Simulation summary

ordered Hg0.5Zn0.5F2 (Cmmm, No. 65) was studied in r²SCAN, where its ΔE_f equals -2.0 eV/atom.
Hf2BI (P6_3/mmc, No. 194) was studied in r²SCAN, where its ΔE_f equals -0.6 eV/atom.
Within r2SCAN+rVV10, SrLu2O2F4 (P-3m1) is found to have a ΔE_f of -4.2 eV/atom.
Within PBE, Eu7Mn2S10 (R-3m) is found to have a ΔE_f of -1.7 eV/atom.
Within r2SCAN+U, Fe4Al3CrO12 (R3) is found to have a ΔE_f of -2.4 eV/atom.
Bi3Te3BrCl2 (P31m, No. 157) was studied in r2SCAN+rVV10, where its ΔE_f equals -0.7 eV/atom.
ZrRhSn (Pnma, No. 62) was studied in r²SCAN, where its ΔE_f equals -0.8 eV/atom.
ErMgF5 (P2_1/m, No. 11) was studied in r²SCAN, where its ΔE_f equals -4.1 eV/atom.